* CoPtAl$_2$ in P2$_1$: DFT-PBEsol net magnetic moment 0.2 μB/atom
* Cs$_2$MnF$_6$ in P$\bar{3}$m1: rSCAN net magnetic moment 0.3 μB/atom
* Zr$_2$Co$_6$B in Fm$\bar{3}$m: DFT-r2SCAN net magnetic moment 0.3 μB/atom
* Co$_4$AgRu$_5$ in P4/mmm, -2% [100] uniaxial strain: DFT-PBEsol (remark: doubtful) net magnetic moment 0.4 μB/atom